First-principles data

Calculations on Li on Sr's site in Sr3GeO5 (space group P4/ncc) (site 8f at 0.06 0.94 0.25) with r²SCAN with HSE06 band edges (remark: further charges may be stable) yield a zero-phonon transition energy for electron capture by the q = 0 defect of 3.31 eV, a relaxation energy for electron capture in charge state 0 of 1.11 eV, a mean phonon energy of the q → q − 1 electron-capture transition with q = 0 of 38 meV, a lower bound on the HR factor for electron capture at charge 0 of 29.0, a classical NMP barrier (e⁻ capture, initial charge state 0) of 1.08 eV and a PL band maximum ħω_max for radiative capture of a CBM electron in charge state 0 of 2.19 eV.